Simulation summary

formula & system & functional & remark & result \\
\hline
Mo(110) bearing 0.9 terrace Cl per nm² & etch step *MoOCl2 + *Cl → MoOCl3(g) (the Mo is an adatom, and takes Cl from the terrace), simulation cell with a 1.12 nm² cross-section parallel to the surface & r2SCAN+rVV10 & not checked against measurements; a structure isn't fully relaxed & reaction energy to the adsorbed product in its lowest form found 0.59 eV \\
H-H bond scission in adsorbed H$_{2}$ to give 2 H* on Ru(0001) precovered by 7.9 O nm⁻² & 1.02 nm² of surface per periodic cell & optB88-vdW//rev-vdW-DF2 & not checked against measurements & ΔE$_{rxn}$ (species adsorbed separately) 0.00 eV \\
densified a-SiO$_{2}$ & reaction Si-O + HF → Si-F + H-O of one molecule with one Si-O bond, for one 1.64 Å Si–O bond selected for low product energy, attacked Si coordinated by 4 O, leaving O by 2 Si, Si–O–Si angle 123° & rev-vdW-DF2 on r2SCAN+rVV10 geometries & the same calculation in r2SCAN+rVV10 missed its lab check on reaction energies; the glass is a bond-switching model & energy change on reaction, starting from the free gas and the gas-free glass (negative when favoured) -0.86 eV \\
cyclo[CH(O)CH$_{2}$CH$_{2}$CHCHCH]* → cyclo[CH(O)CH$_{2}$CHCHCHCH]* + H* on Rh(111) & - & optB88-vdW//rev-vdW-DF2 & not checked against measurements & ΔE$_{rxn}$ (species adsorbed separately) -0.09 eV \\
Si(100)-(2×1), OH + H on every dimer, non-alternating (all OH on the same side of the dimer row) & reaction O-H* + O-SiH2Cl* → (O)2SiH2* + HCl (later ligand exchange; following O-H* + SiH2Cl2 → O-SiH2Cl* + HCl; the grafted Si is bonded to one O of the surface), cell cross-section 1.18 nm² parallel to the surface & rev-vdW-DF2//r2SCAN+rVV10 & not checked against measurements & reaction energy ΔE$_{r}$ to the isolated products 0.51 eV; reaction energy ΔE before by-product desorption, products adsorbed 0.24 eV; ΔE$_{des}$ of the gaseous product 0.27 eV \\